Simulation summary

* beta-gallium sesquioxide, (Al_{Ga} + Ca_{Ga}) complex, charge +1, spin 1, on the Ga site with 6 O at a mean 2.00 Å and the Ga site with 6 O at a mean 2.00 Å, about C1 symmetry, nucleus: Ga with 4 O at 1.80 to 1.92 Å, 3.86 Å from the atom with the most spin: PBEsol on HSE06 geometries e²qQ/h for ⁶⁹Ga 29.6 MHz, integrated spin magnetization in the atom's Voronoi volume -0.003 electrons
* gallium mononitride, (Li_{Ga} + Mn_{Ga}) complex, charge -2, spin 2, about Cs symmetry, nucleus: Ga with 4 N at 1.91 to 1.95 Å, 3.22 Å from the atom with the most spin: r²SCAN on HSE06 geometries e²qQ/h for ⁶⁹Ga -7.55 MHz, integrated spin magnetization in the atom's Voronoi volume 0.010 electrons